DFT results

According to hybrid DFT (HSE06), Sr2MgAu [P4/mmm] (remark: doubtful) has a mean Fermi speed of 4.740 10⁵ m/s. At the DFT (PBEsol) level, CdSb2 [P-3m1, No. 164] (remark: doubtful) shows a mean Fermi speed of 8.407 10⁵ m/s. At the mBEEF level, Ti3Te [Pm-3m, No. 221] (remark: doubtful) shows a mean Fermi speed of 2.510 10⁵ m/s. At the r2SCAN-L level, Ag3Al [P-6m2] (remark: doubtful) shows a mean Fermi speed of 11.38 10⁵ m/s.